| formula | space group | functional | volume [Å3/atom] |
|---|---|---|---|
| ordered W₀.₃₇₅Mo₀.₆₂₅N | P3̄m1 | PET-OMat-S (machine-learned potential) | 10.2 |
| MoN₂Nb | P6̄m2 | SevenNet-0 (machine-learned potential) | 10.8 |
| titanium arsenide | Fm3̄m | DFT (LDA) | 16.4 |
| MoNbTe₄ | P6̄m2 | DFT (LDA) | 24.4 |